[HSE06] AgRuF7 (P2_1/c): computed minimum direct energy gap = 2.67 eV
[HSE06] C12H20N6O2 (P-1): computed minimum direct energy gap = 5.64 eV, computed band gap including spin-orbit coupling = 5.59 eV